Simulation summary

the aqueous conversion of [Sc(C4H3O6)(H2O)4] (distorted capped trigonal prismatic, singlet, ligand bound by 1 alcohol O and 2 carboxyl O, protonated at alcohol O) to [Sc(C4H4O6)(OH)(H2O)2] (octahedral, singlet, ligand bound by 1 alcohol OH and 2 carboxyl O, protonated at alcohol O and coordinated alcohol O), balanced by liquid water; ligand, in any protonation state: L-tartrate / LC-ωPBE-D3(BJ)/SMD//B3LYP-D4 with no outer waters (remark: not checked against measurements) / standard Gibbs energy change at 25 °C -6.0 kJ/mol